m-HfO₂, sulfur–carbon complex (S_{O}–C_{O}), charge -1, spin 1/2, on the O site with 4 Hf at a mean 2.20 Å and the O site with 3 Hf at a mean 2.08 Å, about C1 symmetry, nucleus: S with 4 Hf at 2.37 to 3.02 Å, 1 C at 2.39 Å and 1 O at 2.70 Å, part of the defect, 2.39 Å from the atom with the most spin; PBEsol on HSE06 geometries (remark: this charge is never the stable one); spin density integrated over the atom's Voronoi cell: 0.227 electrons
4H-SiC, niobium at the silicon position, 4H polytype, charge 0, spin 1/2, on the quasi-cubic site of Si, about C1 symmetry, nucleus: Si with 4 C at 1.86 to 1.90 Å, 3.22 Å from the atom with the most spin; PBEsol on HSE06 geometries (remark: not fully relaxed); spin density integrated over the atom's Voronoi cell: 0.014 electrons